DFT results

| formula | space group | system | theory | remark | result | experimental value |
|---|---|---|---|---|---|---|
| MoSi2-type Zr2Cu | - | - | r2SCAN, from the optical spectrum | - | plasma energy of the free electrons 3.89 eV | - |
| Co2 Ga9 La1 | P6/mmm | (20-21) slab, treated as non-magnetic | DFT (PBEsol) | - | work function 4.30 eV | - |
| Gd6 O12 W1 | R-3 | - | HSE06 hybrid DFT | - | electronic permittivity 4.12; lowest optical vibration at Γ 83 cm⁻¹; highest vibration at Γ, with the longitudinal shift 803 cm⁻¹; mean frequency of the polar vibrations 152 cm⁻¹; largest principal refractive index 2.05 | - |
| monoclinic Gd2O3 | C2/m | - | HSE06, on the structure from r2SCAN | - | electronic permittivity 4.05 | Gd2O3 (phase not stated): electronic permittivity 4.4 (from n squared) |
| ilmenite-type NaNbO3 | R-3 | - | optB86b-vdW | - | net magnetic moment 0.00 μB per atom | - |
| Ga3 Rh1 Sc1 | Pnma | (212) slab | r2SCAN meta-GGA | - | surface energy 1.26 J/m² | - |
| Ag2 Cd1 Ge1 Te4 | I-42m | - | r2SCAN meta-GGA | - | net magnetic moment 0.00 μB per atom | - |
| Y3Zr2N4 | P-3m1 | - | DFT (PBEsol) | - | density 6.28 g/cm³; energy above competing phases 29 meV/atom; states at Fermi level 0.48 per eV per atom | - |
| Ba2 F6 Zn1 | I4/mmm | - | r2SCAN meta-GGA | - | formation energy -3.66 eV per atom | - |
| MnCo5Ga4 | P4/mmm | (110) surface | r2SCAN meta-GGA | - | surface energy 1.74 J/m² | - |
| Cs1 Sm1 Te2 | P63/mmc | - | HSE06 hybrid DFT | 4f levels left out | calculated least direct gap 2.70 eV; calculated band gap with spin-orbit coupling 1.64 eV | - |
| Al2 Cu2 Se3 Te1 | C2 | - | strained cells' stresses (r2SCAN) | - | longitudinal modulus, as AMSET was given it 108 GPa | - |
| C2 Ti1 V1 | R-3m | - | r2SCAN meta-GGA | - | formation energy -0.77 eV per atom | - |
| chalcopyrite CuAlSe2 | I-42d | - | r2SCAN meta-GGA | - | electronic permittivity by r2SCAN 6.95 | electronic permittivity 6.3 (chalcopyrite, from refractive index squared) |
| Al1 Cu2 Ga1 S4 | I-4 | - | HSE06 hybrid DFT | - | volume 18.8 Å³ per atom | - |
| NaNiIO6 | P312 | (10-11) surface, no spin | r2SCAN meta-GGA | may be polar | surface energy 0.83 J/m² | - |
| Ca1 Cu2 In1 | Fm-3m | - | r2SCAN, for the best-conducting or the mean polarisation | above a zero of ε1 at 3.91 eV that is too damped to count | energy of the lowest plasmon for the best-conducting or the mean polarisation 11.85 eV | - |
| Ag3CuCl4 | Pmn21 | - | r2SCAN+rVV10 | - | net magnetic moment 0.00 μB per atom | - |
| Ag1 As1 Ga2 Se2 | I-4m2 | - | r2SCAN+rVV10 | - | net magnetic moment 0.00 μB per atom | - |
| Ge1 N4 Sr4 | C2/c | - | r2SCAN+rVV10 | - | formation energy -0.83 eV per atom | - |
| Cu2 Ga1 Zr1 | P63/mmc | - | r2SCAN meta-GGA | - | volume 15.1 Å³ per atom | - |
| ScInTe3 | Cmc21 | - | r2SCAN meta-GGA | - | electronic permittivity 9.65 | - |
| Y2Zr3Si4 | P41212 | - | r2SCAN, from the optical spectrum | - | plasma energy of the free electrons 1.59 eV | - |
| chalcopyrite LiAlTe2 | - | (101) slab | r2SCAN+rVV10 | - | surface energy 0.50 J/m² | - |